Calculated properties

Co3NiSi8 (No. 123), manganese on the cobalt site (Mn_Co) (site 1 of 2), substituted fraction x = 1/12 by MS-B86bl → DOS near EF (about ±0.4 eV) 0.335 states/eV per atom
Ba2ScIrO6 (Fm-3m), C substituting for O, 1 in 18 by r²SCAN → a 8.180 angstrom, average nearest-neighbor distance at the 2-coordinate dopant site 2.053 angstrom, volume change per atom 1.330 %
HfTiGe4 (No. 38), (010) slab, film thickness 5.6 Å by PBEsol (remark: doubtful: the cells may differ in a second way, such as a distortion that only some of them made, so their differences needn't come from the stated change) → surface formation energy 1.83 J/m2
CaMgCu (P21/c), In substituting for Mg, 1 in 8 by SevenNet-0 (machine-learned potential) → ΔE_sub -0.63 eV
β-Ge3N4 (P63/m), (0001) surface, 7.7 Å film by PBEsol → surface formation energy 2.17 J/m2
MgZn4S3Te2 (No. 160), (11-20) slab, film thickness 8.0 Å by HSE06 → EA 3.19 eV
Hf4Se5Te3 (No. 6) by r²SCAN+D3(BJ) → volume per atom 27.7 Å³/atom
Zn3S2Te (No. 186), selenium on the tellurium site (Se_Te), substituted fraction x = 1/6 by r²SCAN → theoretical widest DOS gap near the Fermi level EF 0.748 eV, theoretical energy gap between occupied and unoccupied states 0.748 eV
La4Ag2O (I4/mmm), neutral La-on-Ag antisite, 35-atom cell by PBEsol → DOS near EF (about ±0.4 eV) 0.905 states/eV per atom
Na2CdSTe (No. 156), mercury on the cadmium site (Hg_Cd), substituted fraction x = 1/9 by M08-SO → theoretical widest DOS gap near the Fermi level EF 3.604 eV, theoretical energy gap between occupied and unoccupied states 3.604 eV
La4YGa5 (No. 123), (101) slab, film thickness 14.4 Å by SOGGA → theoretical band-gap energy 0.00 eV
AlAsSiS (No. 156), sheet, 3-layer by r²SCAN+D3(BJ) → me* 0.69 m_0